Computed values

With r²SCAN, we obtain for a P dopant on a Te site in triclinic hafnium telluride Hf3Te in No. 1 (site fraction 1/8) a near-Fermi-level density of states (DOS, window half-width ≈ 0.4 eV) of 0.610 states/eV per atom.
With HSE06, we obtain for a Ge dopant on a Sn site in tetragonal mercury tin arsenide HgSnAs2 in No. 122 (site fraction 1/8) a ΔE_sub of 0.25 eV.
Calculations on the (101) surface plane of tetragonal AgPbSeF in No. 129 (film thickness 11.2 Å) with r2SCAN+SOC yield an IP of 5.25 eV.
With MACE-MPA-0 (machine-learned potential), we obtain for InSnI3 in R-3 a VRH shear modulus G of 2.58 GPa, a polycrystalline Young's modulus (Hill) of 7.09 GPa, an elastic stiffness constant C11 of 11.07 GPa, an elastic stiffness constant C12 of 7.72 GPa, an elastic stiffness constant C13 of 8.75 GPa and an elastic stiffness constant C33 of 14.68 GPa.
With HISS, we obtain for an isolated sheet of rhombohedral zirconium tantalum selenide Zr3TaSe8 in No. 166 (number of layers: 2) a computed bandgap energy of 0.00 eV.
With PET-MAD-S 1.6 (machine-learned potential), we obtain for orthorhombic Ga3NPSb in No. 44 a VRH shear modulus G of 35.22 GPa, a polycrystalline Young's modulus (Hill) of 92.72 GPa, a Poisson's ratio from the Hill-averaged bulk and shear moduli of 0.317, a Vickers hardness (empirical model) of 5.318 GPa, a speed of sound (longitudinal, polycrystalline) of 4.929 km/s and a transverse acoustic velocity vT in polycrystalline form of 2.554 km/s.
With PBEsol, we obtain for monoclinic V-Mo compound V3Mo8 in No. 12 a near-Fermi-level density of states (DOS, window half-width ≈ 0.4 eV) of 0.574 states/eV per atom.
Calculations on Co substituting for Cr in YbCr4Al8 in I4/mmm (12.5% Co) with PBEsol (remark: doubtful) yield a unit-cell parameter a of 8.795 angstrom, a c-axis lattice parameter of 5.024 angstrom, a mean distance between the dopant and its 10 nearest neighbours of 2.570 angstrom and a per-atom volume change ΔV/V0 of -0.311 %.
With HSE06, we obtain for a neutral Ca vacancy in Ca2AuCu in P4/mmm (32-atom cell) a near-Fermi-level density of states (DOS, window half-width ≈ 0.4 eV) of 0.537 states/eV per atom.
Calculations on triclinic Pt-Cu-Al compound Pt4Cu5Al in No. 2 with PBEsol yield a V/N of 13.1 Å³/atom.
Calculations on a Hf dopant on a vanadium site in cubic cesium potassium vanadium chloride Cs2KVCl6 in No. 225 (site fraction 1/4) with vdW-DF-C09 yield a spin polarization near the Fermi level of 99.99 %, a total spin moment ms of the cell of 7 μ_B and a max. atomic spin moment ms of 2.231 μ_B.
Calculations on CoNi4Al5 in C2/m with PBEsol (remark: without LO-TO splitting) yield a highest Γ-point phonon frequency of 364 cm⁻¹.
With r²SCAN, we obtain for an isolated sheet of trigonal SbSeCl in No. 156 (layer count 1) (remark: doubtful) a CBM depth below vacuum of 4.41 eV.
With r2SCAN+rVV10+SOC, we obtain for trigonal hafnium tantalum niobium carbide HfTa2Nb3C6 in No. 156 a near-Fermi-level density of states (DOS, window half-width ≈ 0.4 eV) of 0.312 states/eV per atom.
With PBEsol, we obtain for the (110) surface plane of tetragonal Co-Pt-Ni-Al compound CoPtNi2Al4 in No. 99 (film thickness 10.2 Å) an E_surf of 1.77 J m-2.
Calculations on As substituting for S (site 2 of 2) in Ag2In2S3Te in C2 (1 in 12) with OFR2 yield a total spin moment ms of the cell of 1 μ_B and a max. atomic spin moment ms of 0.220 μ_B.